Calculated properties

With r²SCAN, we obtain for Ta2Si in I4/mcm, tetragonal (-2.4% biaxial strain in the (110) plane) a frequency of the lowest Γ-point optical mode (negative values denote imaginary frequencies) of 117.5 cm-1. With r²SCAN, we obtain for Zn3Al in C2/m (+1% biaxial strain in the (010) plane) (remark: doubtful: the k-mesh, or the interpolation on it, may be too coarse) a total energy per atom referenced to zero strain of 1.553 meV per atom and an average in-plane stress (σxx + σyy)/2 (tensile > 0) of 1.594 GPa.